Calculated properties

## zincblende indium phosphide (F-43m), chlorine atom occupying a phosphorus lattice site, charge state 0, off-center Cl resembling a vacancy-interstitial pair, defect density 1e20 cm⁻³
r2SCAN + T-matrix and Boltzmann transport results
remark: this method missed its lab check; rough, as an atom is too loosely held to be harmonic
mean phonon-defect scattering rate from the mass change alone (0.5 THz): 7.7e-05 ns⁻¹
mean phonon-defect scattering rate from the mass change alone (1 THz): 0.0016 ns⁻¹
mean phonon-defect scattering rate from the mass change alone (1.5 THz): 0.015 ns⁻¹
mean phonon-defect scattering rate from the mass change alone (2 THz): 0.069 ns⁻¹
mean phonon-defect scattering rate from the mass change alone (3 THz): 0.041 ns⁻¹

## B3 aluminum arsenide, oxygen in an interstitial position, charge state q = 0
r2SCAN + T-matrix results
remark: not checked against measurements; rough, as an atom is too loosely held to be harmonic
lowest resonant phonon-scattering frequency (sharp or broad, from the scattering phase shifts): 0.56 THz

## m-zirconia, hafnium–lanthanum complex (Hf_Zr–La_Zr), charge 0, spin 1/2, about C1 symmetry, nucleus: O with 1 O at 2.11 Å, 3 Zr at 2.21 to 2.25 Å and 1 Hf at 2.50 Å, 2.11 Å from the atom with the most spin
r2SCAN on HSE06 geometries results
remark: a lower, rearranged state exists; in a test radical the isotropic part was over 25% off the all-electron value
isotropic ¹⁷O hyperfine coupling a: -94.0 MHz
axial ¹⁷O hyperfine coupling b (A∥ = a + 2b): -72.0 MHz

## otherwise passivated Si(110):H surface, reaction I* + H* → HI(g) (recombinative desorption) at two bonded surface atoms (Si-I and Ge-H), 1.25 nm² supercell
transition-state theory on RPBE//r2SCAN+rVV10 results
remark: r2SCAN+rVV10 missed its lab check on barriers; the saddle may be that of another motion
log10 of the rate constant of crossing the barrier in s⁻¹ (400 °C): -0.7
log10 of the rate constant of crossing the barrier in s⁻¹ (600 °C): 2.5
log10 of the rate constant of crossing the barrier in s⁻¹ (800 °C): 4.6
log10 of the rate constant of crossing the barrier in s⁻¹ (1000 °C): 5.9

## H_1 on Pd(100)
r2SCAN+rVV10 results
remark: this method missed its lab check on barriers; the slab's magnetism may be an artefact
hopping diffusion barrier in the easiest direction: 0.038 eV

## (0001) surface of β-Si₃N₄ with 6.0 NH₂ nm⁻² and 6.0 NH nm⁻², etch step (*N)2Si(OH)2 + H2O(g) + NH3(g) → (*N)Si(OH)3 + *NH + NH3(g) (H2O breaking the Si-N back bond, with NH3 as the proton's relay; once the site has reacted with 1 H2O; the site also has a dative bond to *NH2), 1.50 nm² surface cell
r2SCAN+rVV10 results
remark: not checked against measurements
co-adsorption energy of both molecules before reaction (negative if bound): -1.02 eV

## gas–solid reaction 5 Mo(C₆H₆)₂(g) + 3 SiCl₄(g) + 6 H₂(g) → Mo₅Si₃(s) + 10 C₆H₆(g) + 12 HCl(g)
rev-vdW-DF2 results
remark: this method missed its lab check, putting depositions too far uphill
electronic reaction energy: -1.55 eV
reaction free energy with each gas at 1 bar (200 °C): -7.75 eV
reaction free energy with each gas at 1 bar (300 °C): -9.05 eV
reaction free energy with each gas at 1 bar (400 °C): -10.33 eV

## a Si dangling bond (backed by two Si and one O) near the interface of HfSiO4 on Si(001), 0.7 Å into the Si from interface 1, the upper (001) face of Si against HfSiO4, total charge 0, reaction: Si-H + H′2 → Si-H′ + HH′
RPBE results
remark: one path at one site in one model; the products have a lower arrangement; the same calculation in HSE06 missed its lab check
reverse barrier: 1.82 eV
reaction energy (final less initial state): 0.21 eV